Relaxed structures from a DFT study of BF3 adsorbed on a free monolayer of WSe2

They can include metastable forms and reference structures, such as a clean host or a free molecule. Learned potentials proposed many of the starting structures, and made any amorphous part.

A slab (BF3Se32W16), relaxed in r2SCAN+rVV10 with the first atom held:
52
Lattice="13.1999 0 0 -6.5999 11.4314 0 0 0 20" pbc="T T F"
Se 1.65 0.953 5
Se 4.953 0.953 5
Se 8.252 0.955 5.003
Se 11.551 0.955 5.003
Se -0.001 3.812 5
Se 3.301 3.813 5.004
Se 6.604 3.812 5
Se 9.901 3.813 5.003
Se -1.649 6.671 5.003
Se 1.65 6.673 5
Se 4.952 6.673 5
Se 8.252 6.671 5.003
Se -3.299 9.528 5.003
Se 0.001 9.528 5.003
Se 3.301 9.529 5.003
Se 6.602 9.529 5.003
W 0.002 1.908 6.666
W 3.302 1.9 6.663
W 6.6 1.908 6.666
W 9.901 1.908 6.667
W -1.648 4.765 6.667
W 1.644 4.769 6.663
W 4.958 4.77 6.663
W 8.251 4.765 6.668
W -3.299 7.623 6.668
W 0.002 7.623 6.668
W 3.302 7.622 6.667
W 6.601 7.623 6.667
W -4.949 10.482 6.668
W -1.648 10.482 6.667
W 1.651 10.481 6.668
W 4.952 10.481 6.667
Se 1.652 0.956 8.333
Se 4.952 0.955 8.332
Se 8.251 0.955 8.331
Se 11.552 0.956 8.331
Se 0.001 3.813 8.332
Se 3.301 3.813 8.309
Se 6.601 3.813 8.333
Se 9.901 3.813 8.332
Se -1.648 6.67 8.332
Se 1.652 6.67 8.333
Se 4.952 6.671 8.333
Se 8.251 6.671 8.332
Se -3.298 9.529 8.332
Se 0.001 9.528 8.332
Se 3.301 9.528 8.332
Se 6.601 9.528 8.332
B 3.285 3.821 11.343
F 3.508 2.526 11.381
F 2.051 4.276 11.368
F 4.295 4.663 11.38

A slab (BF3Se32W16), relaxed in r2SCAN+rVV10 with the first atom held:
52
Lattice="13.1999 0 0 -6.5999 11.4314 0 0 0 20" pbc="T T F"
Se 1.65 0.953 5
Se 4.95 0.95 5.004
Se 8.249 0.95 5.004
Se 11.548 0.952 5.001
Se -0.001 3.808 5.004
Se 3.299 3.808 5.003
Se 6.599 3.808 5.004
Se 9.899 3.807 5.003
Se -1.651 6.665 5.004
Se 1.649 6.666 5.004
Se 4.948 6.664 5.001
Se 8.251 6.664 5
Se -3.299 9.523 5.001
Se -0.001 9.523 5.003
Se 3.297 9.523 5
Se 6.599 9.524 5.005
W 0 1.901 6.667
W 3.299 1.903 6.667
W 6.599 1.902 6.668
W 9.9 1.902 6.668
W -1.651 4.76 6.668
W 1.65 4.76 6.668
W 4.949 4.761 6.668
W 8.25 4.761 6.667
W -3.302 7.619 6.667
W -0.001 7.619 6.668
W 3.3 7.619 6.667
W 6.6 7.61 6.664
W -4.944 10.481 6.664
W -1.651 10.476 6.668
W 1.649 10.475 6.667
W 4.942 10.479 6.664
Se 8.249 0.949 8.332
Se 11.55 0.949 8.334
Se 1.65 0.951 8.333
Se 4.949 0.95 8.332
Se -0.001 3.807 8.332
Se 3.3 3.808 8.333
Se 6.599 3.808 8.332
Se 9.899 3.808 8.333
Se -1.652 6.666 8.332
Se 1.65 6.666 8.332
Se 4.949 6.666 8.334
Se 8.25 6.664 8.333
Se -3.302 9.524 8.334
Se -0.001 9.524 8.333
Se 3.298 9.524 8.333
Se 6.599 9.524 8.31
F 7.274 8.404 11.39
F 5.291 9.524 11.39
B 6.605 9.536 11.355
F -5.948 10.681 11.381

A slab (BF3Se32W16), relaxed in r2SCAN+rVV10 with the first atom held:
52
Lattice="13.1999 0 0 -6.5999 11.4314 0 0 0 20" pbc="T T F"
Se 1.65 0.953 5
Se 4.951 0.954 4.999
Se 8.251 0.951 5.003
Se 11.551 0.952 5.003
Se 0.001 3.808 5.002
Se 3.301 3.809 5.003
Se 6.601 3.81 5.002
Se 9.9 3.809 5.003
Se -1.648 6.665 4.999
Se 1.651 6.667 5.003
Se 4.95 6.667 5.003
Se 8.249 6.665 5
Se -3.299 9.525 5.003
Se 0.003 9.524 5
Se 3.3 9.525 5.002
Se 6.598 9.524 4.999
W 0.001 1.904 6.667
W 3.301 1.903 6.666
W 6.6 1.904 6.666
W 9.901 1.904 6.667
W -1.649 4.762 6.666
W 1.65 4.761 6.667
W 4.951 4.762 6.667
W 8.25 4.762 6.667
W -3.299 7.612 6.663
W -0.001 7.62 6.666
W 3.3 7.62 6.667
W 6.601 7.62 6.666
W -4.956 10.481 6.663
W -1.643 10.482 6.663
W 1.65 10.477 6.667
W 4.951 10.477 6.666
Se 1.651 0.951 8.333
Se 4.951 0.953 8.332
Se 8.25 0.951 8.331
Se 11.551 0.951 8.331
Se 0 3.809 8.332
Se 3.301 3.808 8.331
Se 6.601 3.809 8.332
Se 9.901 3.809 8.331
Se -1.649 6.666 8.332
Se 1.65 6.667 8.331
Se 4.951 6.667 8.331
Se 8.251 6.668 8.333
Se -3.299 9.525 8.309
Se 0 9.525 8.333
Se 3.3 9.525 8.332
Se 6.599 9.525 8.332
F -2.682 8.372 11.386
B -3.298 9.533 11.352
F -4.611 9.581 11.386
F -2.599 10.647 11.382
